Crystal, Space group, System, Method, Remark, Result
PtS2O8, C2/m, "neutral Cu in an interstitial position (Cu(i)), 33-atom cell, from the pure elements", PBEsol, doubtful: it includes the strain energy of another functional's geometry, E_form 0.2 eV
NbV2(10-10), P63/mmc, 8.7 Å film, HSE06, -, computed bandgap 0.0 eV
Tl2SiSe3, P-1, "neutral Se-site vacancy (VSe) (site 1 of 3), 36-atom cell, from the pure elements", MACE-MPA-0 (machine-learned potential), -, E_form 1.8 eV
Sc4GeO8, C2/m, -, PBEsol, -, electron band mass 0.82 m₀
BaSrTiS4, P21/m, "Bi substituting for Sr, 1 in 4", TASK, -, total spin moment per cell 1 Bohr magnetons; maximum site-projected spin moment 0.356 Bohr magnetons
GaAlS3, Cmc21, "free-standing 2D crystal, 2 layers", PBEsol+D3, -, E_vac − E_CBM 3.8 eV
Zr6AlGa2N3, C2/m, -, r2SCAN, -, D_calc 6.465 g cm⁻³; mean nearest-neighbour distance 2.434 Å; a 5.635 Å; unit cell dimension b 9.761 Å; lattice parameter c 7.305 Å; β (conventional cell) 104.9 degrees
Mn2NiO8, P-3, "free-standing 2D crystal, 1 layer", LDA, doubtful: it includes the strain energy of another functional's geometry, heat of formation -1.4 eV atom⁻¹
Co3Ni4Al7, P4mm, "Fe substituting for Al (FeAl) (site 1 of 7), 7.14% Fe", v2-sregTM, "doubtful: the cells may be in different spin or electronic states, so their differences needn't come from the stated change", D(E) averaged from about 0.4 eV below to about 0.4 eV above E_F 0.500 states/eV per atom; total spin moment per cell 6.318 Bohr magnetons
La2RhSn4(110), Amm2, 4.8 Å film, r²SCAN+rVV10, -, D(E) averaged from about 0.2 eV below to about 0.2 eV above E_F 0.547 states/eV per atom
Ga8TeSe5S2, Pm, "neutral S-site vacancy (VS) (site 2 of 2), 32-atom cell", r²SCAN+D3(BJ), -, "avg. 1NN radial relaxation around the defect (+ outward, − inward) -0.043 Å; maximum host-atom displacement 0.554 Å"
BiSbS2I2, Pmn21, "free-standing 2D crystal, 1 layer", rev-vdW-DF2, -, electron band mass 0.28 m₀
Hf4AlGe7, C2, "neutral Ge-on-Al antisite defect (GeAl), 48-atom cell, from the pure elements", PET-MAD-S 1.6 (machine-learned potential), -, E_form 0.3 eV
HfAuCuIn, F-43m, -, PET-OMAD-S (machine-learned potential), -, Voigt–Reuss–Hill shear modulus 28.00 GPa; Young's modulus (Voigt–Reuss–Hill average) 78.49 GPa; C11 145.9 GPa; C12 127.1 GPa; C44 55.83 GPa; Poisson's ratio ν_H in the Hill approximation 0.402
ZrNi2Cu, I4/mmm, "(100) surface, 5.7 Å film", r2SCAN, -, surface energy per unit area 2.1 J m⁻²
Zr2Pd3NiAl2(11-20), P3m1, 8.4 Å film, r²SCAN+rVV10, -, computed bandgap 0.0 eV
RhNi4Cu4(100), I4/mmm, 7.6 Å film, PBEsol, -, workfunction 4.6 eV
VMo4Ir5, P4/mmm, "(101) surface, 10.8 Å film", r²SCAN+SOC, -, workfunction 4.4 eV
VCrPd14, P4/mmm, "neutral Pd-site vacancy (v(Pd)) (site 3 of 5), 32-atom cell", HSE06, -, D(E) averaged from about 0.4 eV below to about 0.4 eV above E_F 0.606 states/eV per atom; spin polarisation in the vicinity of the Fermi level 47.52 %; maximum site-projected spin moment 3.672 Bohr magnetons
Ta2AuAl(110), P4mm, 4.0 Å film, WC, -, computed bandgap 0.0 eV
Co2Cu2Ni, C2/m, -, HSE06, doubtful: it relaxed to a cell whose proportions differ from the given one's by over 8%, computed bandgap 0.0 eV
V3Mo4, R-3, "Hf substituting for Mo (Hf(Mo)) (next to 2 Mo and 6 V), 1 in 16", LDA (VWN), -, D(E) averaged from about 0.4 eV below to about 0.4 eV above E_F 0.836 states/eV per atom
ScBiSb2Te6, Cm, "neutral Sb-site vacancy (VSb) (site 1 of 2), 30-atom cell, from the pure elements", r2SCAN, doubtful: it includes the strain energy of another functional's geometry, E_form 1.6 eV
L12 VIr3(311), -, 5.7 Å film, HSE12s, -, D(E) averaged from about 0.2 eV below to about 0.2 eV above E_F 0.755 states/eV per atom